{"formula": "GeSiCSn", "sg": "P3m1", "case": "tin-site bismuth, 1 in 9", "xc": "DFT-PBEsol", "N(E) within ~0.4 eV of EF [states/eV per atom]": 0.129}
{"formula": "SnSi₅C₄Ge₂", "sg": "P3m1", "case": "germanium-site phosphorus (3-fold site), 25% P", "xc": "DFT-r2SCAN", "N(E) within ~0.4 eV of EF [states/eV per atom]": 0.221}
{"formula": "TiMoN2", "sg": "C2/m", "xc": "DFT-PBEsol", "N(E) within ~0.4 eV of EF [states/eV per atom]": 0.361}
{"formula": "ordered Hf₀.₆Zr₀.₄N", "sg": "R3̄m", "xc": "DFT-PBE", "N(E) within ~0.4 eV of EF [states/eV per atom]": 0.320}
{"formula": "TiNbO₄", "sg": "Cmmm", "xc": "DFT-PBE", "remark": "doubtful", "N(E) within ~0.4 eV of EF [states/eV per atom]": 0.493}
{"formula": "Au6SnGe", "sg": "Pmm2", "case": "Sb substituting for Sn, 1 in 4", "xc": "DFT-PBEsol", "N(E) within ~0.4 eV of EF [states/eV per atom]": 0.297}
{"formula": "NbMoC2", "sg": "P-3m1", "case": "neutral Nb-on-Mo antisite, 36-atom cell", "xc": "rev-vdW-DF2", "N(E) within ~0.4 eV of EF [states/eV per atom]": 0.591}
{"formula": "Ag (silver)", "case": "substitutional palladium, 12.5% Pd", "xc": "DFT-PBE", "remark": "doubtful", "N(E) within ~0.4 eV of EF [states/eV per atom]": 0.275}